Compound & Space group & Method & Enthalpy of formation [eV per atom] \\
\hline
LiYbAg$_2$Sb$_2$ & #164 & DFT-HSE06 & -0.5 \\